compound	system	theory	remark	activation barrier for a jump into an adjacent vacant Nb site [eV]
Nb-site Sn in amorphous Ni60Nb40	mean over sites	PBEsol on r²SCAN geometries	not checked against measurements; a learned potential made the glass; only 2 sites gave a value; sites were chosen for an easy hop of the host's atom	0.42